Simulation summary

formula, system, functional, average Bader charge per Sc atom [e], average Bader charge per Hf atom [e], average Bader charge per O atom [e]
Sc-substituted polar orthorhombic HfO2 with Sc on 12.5% of cation sites and 3.12% of the O sites vacant to compensate it, "(001) film, 0% epitaxial strain, one Hf28Sc4O62 SQS supercell", r2SCAN+rVV10, 2.12, 2.72, -1.37